orthorhombic barium titanium oxide (Ba3Ti2O7) in Imm2 by r²SCAN -> effective mass of electrons 0.93 m₀
Cd4MgS3Te2 in Cm by r²SCAN -> effective mass of electrons 0.15 m₀
C3H2F6O4S2 in P21, at 2 GPa by EV93 (remark: doubtful) -> effective mass of electrons 4.38 m₀
orthorhombic carbon tetrafluoride in Cmc21, at 2 GPa by PBEsol+D3 -> effective mass of electrons 1.57 m₀
monoclinic Bi2YS4Cl in C2/m, on the lattice of Bi2InS4Cl by r²SCAN -> effective mass of electrons 0.30 m₀
orthorhombic Ca3PSb in Pmmn by TASK -> effective mass of electrons 0.48 m₀
chalcopyrite copper aluminum disulfide, +4.5% shear strain between [100] and [001] by GGA-PBEsol -> effective mass of electrons 0.20 m₀ [expt.: unstrained CuAlS2 (I-42d): electron mass = 0.12 m_e (single crystal, exciton reflectivity analysis)]
triclinic C18H18Cl2N2O2 in P-1, -3% biaxial strain in the (010) plane by r2SCAN+rVV10 -> effective mass of electrons 3.35 m₀